DFT results

According to r2SCAN, rhombohedral Ca2YCu2Si2S (space group No. 166) (spin-orbit: if heavy) has a phonon-limited resistivity at 300 K along the best direction of 13.47 μΩ cm, a ratio of the highest to the lowest resistivity by direction of 1045.36, a phonon-limited resistivity at 77 K by Ziman's formula in r2SCAN, with any correction for spin-orbit coupling of 2.51 μΩ cm, a rise of the phonon-limited resistivity with temperature at 300 K in r2SCAN, with any correction for spin-orbit coupling of 0.388 % per K, a Drude lifetime of the electrons at 300 K in r2SCAN, with any correction for spin-orbit coupling of 22.2 fs and a plasma energy in r2SCAN, with any correction for spin-orbit coupling of 3.31 eV.